First-principles data

Ti(10-10) (P63/mmc) on top of BeSiN2(100) (Pna21) | r2SCAN+rVV10 with HSE06 band edges (remark: this method failed a lab check: a barrier's change between two metals on one substrate) | Schottky barrier Φn: 2.20 eV | Schottky barrier Φp: 4.30 eV
TaN(10-10) (P-62m) on top of Mg2V2O7(001) (P-1) | r2SCAN+rVV10 with HSE06 band edges (remark: this method failed a lab check: a barrier's change between two metals on one substrate) | Schottky barrier Φn: 0.484 eV | Schottky barrier Φp: 3.74 eV
AgMg(110) in contact with SrF2(111) | r2SCAN+rVV10 with HSE06 band edges | Schottky barrier Φn: 2.30 eV
Pbcn Mo2C(010) on F-43m BN(110) | r2SCAN+rVV10 with HSE06 band edges (remark: this method failed a lab check: a barrier's change between two metals on one substrate) | Schottky barrier Φn: 3.26 eV | Schottky barrier Φp: 2.53 eV
Ta2C(0001) (P-3m1) on top of V2Se9(110) (C2/c) | r2SCAN+rVV10 with HSE06 band edges (remark: this method failed a lab check: a barrier's change between two metals on one substrate) | Schottky barrier Φn: 0.881 eV | Schottky barrier Φp: 0.653 eV
Mo2N(001) (I41/amd) on top of ZnAl2Te4(100) (I-4) | r2SCAN+rVV10 with HSE06 band edges (remark: this method failed a lab check: a barrier's change between two metals on one substrate) | Schottky barrier Φn: 1.39 eV | Schottky barrier Φp: 0.803 eV
Ni3S2(21-31) (R32) on top of SrZrN2(10-14) (R-3m) | r2SCAN+rVV10 with HSE06 band edges (remark: this method failed a lab check: a barrier's change between two metals on one substrate) | Schottky barrier Φn: 0.869 eV | Schottky barrier Φp: 0.278 eV
ZrH2(112) (I4/mmm) on top of GeAsSe(001) (Pnna), lattice match 2 | r2SCAN+rVV10 with HSE06 band edges (remark: this method failed a lab check: a barrier's change between two metals on one substrate) | Schottky barrier Φn: 1.22 eV | Schottky barrier Φp: 1.05 eV
Im-3m Nb(110) on P-1 Ca2V2O7(001) | r2SCAN+rVV10 with HSE06 band edges (remark: this method failed a lab check: a barrier's change between two metals on one substrate) | Schottky barrier Φn: 0.647 eV | Schottky barrier Φp: 3.86 eV
Ta(110) (Im-3m) on top of SrHfO3(001) (Pnma) | r2SCAN+rVV10 with HSE06 band edges (remark: this method failed a lab check: a barrier's change between two metals on one substrate) | Schottky barrier Φn: 1.38 eV | Schottky barrier Φp: 4.37 eV
Ag(111) (Fm-3m) on top of Si2N2O(100) (Cmc21), lattice match 3 | r2SCAN+rVV10 with HSE06 band edges (remark: this method failed a lab check: a barrier's change between two metals on one substrate) | Schottky barrier Φn: 4.30 eV | Schottky barrier Φp: 2.35 eV
TaN(10-11) (P-62m) on top of Bi4Si3O12(100) (I-43d) | r2SCAN+rVV10 with HSE06 band edges (remark: this method failed a lab check: a barrier's change between two metals on one substrate) | Schottky barrier Φn: 2.24 eV | Schottky barrier Φp: 2.59 eV
YPd3(111) (Pm-3m) on top of RbErO2(0001) (R-3m) | r2SCAN+rVV10 with HSE06 band edges (remark: this method failed a lab check: a barrier's change between two metals on one substrate; 4f levels left out) | Schottky barrier Φn: 4.36 eV | Schottky barrier Φp: 0.733 eV
FeCo(110) (Pm-3m) on top of SrTiN2(001) (P4/nmm) | r2SCAN+rVV10 with HSE06 band edges (remark: this method failed a lab check: a barrier's change between two metals on one substrate) | Schottky barrier Φn: 0.482 eV | Schottky barrier Φp: 1.43 eV
Fm-3m Pt(111) on P-3m1 SrZn2As2(0001) | r2SCAN+rVV10 with HSE06 band edges (remark: this method failed a lab check: a barrier's change between two metals on one substrate) | Schottky barrier Φn: 0.640 eV | Schottky barrier Φp: 0.447 eV
1L-ZrNCl/Cu(111) | r2SCAN+rVV10 with HSE06 band edges (remark: this method failed a lab check: a barrier's change between two contacts, against spectra) | Schottky barrier Φn: 0.194 eV | Schottky barrier Φp: 2.69 eV
PtSi(101) (Pnma) on top of HfSiO4(101) (I41/amd) | r2SCAN+rVV10 with HSE06 band edges (remark: this method failed a lab check: a barrier's change between two metals on one substrate) | Schottky barrier Φn: 4.33 eV | Schottky barrier Φp: 2.96 eV
Zr(0001) (P63/mmc) on top of Lu2Si2O7(110) (C2/m) | r2SCAN+rVV10 with HSE06 band edges (remark: this method failed a lab check: a barrier's change between two metals on one substrate) | Schottky barrier Φn: 1.35 eV | Schottky barrier Φp: 5.37 eV
YIr2(110) (Fd-3m) on top of GaSb(110) (F-43m) | r2SCAN+rVV10 with HSE06 band edges (remark: this method failed a lab check: a barrier's change between two metals on one substrate) | Schottky barrier Φn: 0.503 eV | Schottky barrier Φp: 0.112 eV
SrTl(110) (Pm-3m) on top of InSb(110) (F-43m) | r2SCAN+rVV10 with HSE06 band edges (remark: this method failed a lab check: a barrier's change between two metals on one substrate) | Schottky barrier Φn: -0.272 eV | Schottky barrier Φp: 0.361 eV
Au(100) (Fm-3m) on top of Ca4P2O(001) (I4/mmm) | r2SCAN+rVV10 with HSE06 band edges (remark: this method failed a lab check: a barrier's change between two metals on one substrate) | Schottky barrier Φn: 0.844 eV | Schottky barrier Φp: 1.19 eV
SrTl(100) (Pm-3m) on top of BaZnOS(010) (Cmcm) | r2SCAN+rVV10 with HSE06 band edges (remark: this method failed a lab check: a barrier's change between two metals on one substrate) | Schottky barrier Φn: 0.0710 eV | Schottky barrier Φp: 3.31 eV
1L-SnS2/Cu(100) | r2SCAN+rVV10 with HSE06 band edges (remark: the sheet didn't stay whole; this method failed a lab check: a barrier's change between two contacts, against spectra) | Schottky barrier Φn: 0.757 eV | Schottky barrier Φp: 1.71 eV
YGa2(10-11) (P6/mmm) on top of K3Bi(0001) (P63/mmc), lattice match 2 | r2SCAN+rVV10 with HSE06 band edges (remark: this method failed a lab check: a barrier's change between two metals on one substrate) | Schottky barrier Φn: -0.139 eV